At the DFT-r2SCAN level, Sc$_{4}$AsSe$_{2}$S (P2/m, no. 10) shows a colour CIELAB (L*) of 52, a colour CIELAB (a*) of 11, a colour CIELAB (b*) of -5 and a colour CIELAB (C*) of 12.
At the r2SCAN+rVV10 level, Bi$_{6}$SnIn$_{2}$Ba$_{3}$ (P$\bar{3}$m1, no. 164) shows a colour CIELAB (L*) of 82, a colour CIELAB (a*) of 1, a colour CIELAB (b*) of 2 and a colour CIELAB (C*) of 3.